Calculations on the (001) face of Pd2Mg4Ca (space group No. 136) (11.0 Å slab) with HSE yield a density of electronic states g(E) within roughly 0.2 eV on either side of the Fermi level of 0.408 states/eV per atom. With r²SCAN, we obtain for Ti3B3N (space group Cmcm) a density of electronic states g(E) within roughly 0.4 eV on either side of the Fermi level of 0.309 states/eV per atom. With HISS, we obtain for double perovskite IrLa2MgO6 a net spin moment of 0.10 Bohr magnetons per atom. Calculations on BiSb3S2Se2Te2 (space group No. 6) with HSE06+D3 yield an average volume per atom of 28.9 Å³/atom. Calculations on a sheet of FeRhSe2 (space group P-4m2) (2 layers) with r2SCAN+D3(BJ) yield a density of electronic states g(E) within roughly 0.2 eV on either side of the Fermi level of 0.411 states/eV per atom. With HSE, we obtain for the (010) surface of Cd3Hg2S2Te3 (space group Cm) (4.4 Å film) a calculated smallest direct gap of 2.495 eV. Calculations on a neutral Sc antisite on the S site in ZrScS (space group No. 129) (periodic cell with 24 atoms) with TM yield a density of electronic states g(E) within roughly 0.4 eV on either side of the Fermi level of 0.830 states/eV per atom. Calculations on Sr2UNiO6 (space group Fm-3m) with r²SCAN yield a net spin moment of 0.20 Bohr magnetons per atom. With HSE06+D3, we obtain for a two-dimensional structure of Sn2HfS2Se4 (space group No. 12) (2 layers thick) a calculated energy gap of 1.06 eV. Calculations on a neutral Ge self-interstitial in Ag2CaGeF8 (space group No. 65) (periodic cell with 24 atoms) with r²SCAN yield a largest atomic shift in the host crystal of 1.693 angstrom. Calculations on Al2Fe5Si (space group No. 69) with PBEsol+DMFT yield a largest lasting magnetic moment of any d shell in the paramagnetic regime of 2.053 μB and a largest instantaneous d-shell moment m_inst of 2.418 μB. With r²SCAN, we obtain for a neutral Al vacancy in La6YAl (space group P4/mmm) (32-atom cell) a mean outward displacement of first-shell atoms from the defect site of 0.084 angstrom and a largest atomic shift in the host crystal of 0.152 angstrom. With PET-OMAD-S (machine-learned potential), we obtain for neutral interstitial B in Pd7MgSb2As2 (space group No. 12) (48-site supercell, all Δμ = 0 relative to the elemental phases) a formation energy E_f of 0.74 eV. Calculations on Al3PdRh2Zr3 (space group No. 157) with r2SCAN-L yield a density of electronic states g(E) within roughly 0.4 eV on either side of the Fermi level of 0.487 states/eV per atom. With HSE, we obtain for a neutral Au antisite on the Sn site in SnAu4Sr (space group No. 216) (24-site supercell, all Δμ = 0 relative to the elemental phases) (remark: doubtful: it includes the strain energy of another functional's geometry) a formation energy E_f of 0.32 eV. Calculations on Re substituting for Pt in 1T-PtSe2 (space group P-3m1) (1 in 9) with SCAN+rVV10 yield a density of electronic states g(E) within roughly 0.4 eV on either side of the Fermi level of 0.145 states/eV per atom, a spin polarization around the Fermi energy of -33.52 %, a net spin magnetisation per cell of 2.986 μB and a maximum local spin moment of 2.233 μB. With HSE, we obtain for a neutral Se self-interstitial in BiSc4Se3 (space group No. 47) (32-site supercell, all Δμ = 0 relative to the elemental phases) (remark: doubtful: it includes the strain energy of another functional's geometry) a formation energy E_f of 1.02 eV. With MS1, we obtain for the (110) face of PtMo2Nb (space group No. 40) (10.2 Å slab) (remark: doubtful: it includes the strain energy of another functional's geometry) a surface formation energy of 2.73 J/m2. With GGA-PBEsol, we obtain for PtSrPoO6 (space group No. 149) a bulk modulus B of 93 GPa. Calculations on YHBrI (space group No. 186) with PET-OMat-S+D3(BJ) (machine-learned potential) (remark: without LO-TO splitting) yield a highest phonon wavenumber at q = 0 (without LO–TO splitting) of 1009 1/cm. Calculations on a neutral Nb-site vacancy (4-fold site) in Nb2TiMgO8 (space group No. 5) (24-site supercell, all Δμ = 0 relative to the elemental phases) with r²SCAN yield a formation energy E_f of 16.38 eV. With GGA-PBEsol, we obtain for a (110) film of ZrTiCu (about 9 Å thick, with Ag for the outermost Cu) an electron work function of 4.08 eV. With Hartree-Fock, we obtain for Cu15IrAl16O32 (space group R-3m) a maximum local spin moment of 1.456 μB. Calculations on Co substituting for Pd in Y3Pd2Zn (space group P4/mmm) (1 in 8) with HSE (remark: doubtful: it includes the strain energy of another functional's geometry) yield a ΔE_sub of 2.49 eV. With optB88-vdW, we obtain for HfTa2Se6 (space group C2/m) (remark: doubtful: it includes the strain energy of another functional's geometry) a formation energy of -1.01 eV per atom. With HSE, we obtain for lanthanum orthoantimonate (space group No. 15) a calculated largest gap near EF of 4.071 eV and a calculated energy gap between occupied and unoccupied states of 4.071 eV. Calculations on Pt2LaSrP2 (space group No. 164) with r2SCAN+SOC yield a density of electronic states g(E) within roughly 0.4 eV on either side of the Fermi level of 0.295 states/eV per atom. Calculations on a Ge-on-Sn substitution (site 3 of 3) in BiSn5Mg6 (space group No. 12) (sublattice concentration 1/10) with BEEF-vdW (remark: doubtful: it includes the strain energy of another functional's geometry) yield a ΔE_sub of 0.20 eV. With r²SCAN, we obtain for the (001) face of Ni5Pt6Mn (space group No. 10) (19.4 Å slab) a calculated energy gap of 0.00 eV. With HISS, we obtain for the (11-20) face of Al3GaP2As2 (space group No. 156) (3.9 Å slab) a calculated energy gap of 3.04 eV. Calculations on the (10-10) face of HfMnSb2 (space group No. 164) (13.7 Å slab) with r²SCAN yield an electron work function of 4.75 eV. Calculations on a neutral Ag-site vacancy (site 1 of 4) in Ag7Au4Sb (space group No. 12) (periodic cell with 36 atoms) with GGA-PBEsol yield a density of electronic states g(E) within roughly 0.4 eV on either side of the Fermi level of 0.264 states/eV per atom.